Computed values

compound, space group, theory, result
YTiC2, P63/mmc, r²SCAN, states at the Fermi level per eV per atom of its element (Y 4d) 0.53; states at the Fermi level per eV per atom of its element (Ti 3d) 0.63; states at the Fermi level per eV per atom of its element (C 2p) 0.046
Hf3ZnGa3, C2/m, r²SCAN, states at the Fermi level per eV per atom of its element (Hf 5d) 0.73; states at the Fermi level per eV per atom of its element (Zn 3d) 0.018; states at the Fermi level per eV per atom of its element (Ga 4s) 0.009; states at the Fermi level per eV per atom of its element (Ga 4p) 0.13
CaPd4Ga2Al, R-3m, r²SCAN, states at the Fermi level per eV per atom of its element (Ca 3d) 0.39; states at the Fermi level per eV per atom of its element (Pd 4d) 0.23; states at the Fermi level per eV per atom of its element (Ga 4s) 0.084; states at the Fermi level per eV per atom of its element (Ga 4p) 0.44; states at the Fermi level per eV per atom of its element (Al 3p) 0.25
CoZnGe, P4/nmm, r²SCAN, states at the Fermi level per eV per atom of its element (Co 3d) 0.66; states at the Fermi level per eV per atom of its element (Zn 3d) 0.016; states at the Fermi level per eV per atom of its element (Ge 4s) 0.050; states at the Fermi level per eV per atom of its element (Ge 4p) 0.36